KLiS (P2<sub>1</sub>3, No. 198) / r2SCAN / mean atomic volume: 23.7 Å³/atom
MnNbBr6 (R3) / r2SCAN+U+rVV10 / ΔH<sub>f</sub>: -1.10 eV atom⁻¹
NbSiO<sub>4</sub> (I4<sub>1</sub>/amd, No. 141) / r2SCAN / site magnetic moment (max.): 0.54 Bohr magnetons / μ<sub>0M</sub>: 0.00 T / min(E<sub>non</sub>-FM) − E<sub>FM</sub>: -13 meV per magnetic atom
BaNd2Fe2O7 (P42/mnm) / r2SCAN+U (remark: 4f levels left out) / calculated E<sub>g</sub> (direct): 2.87 eV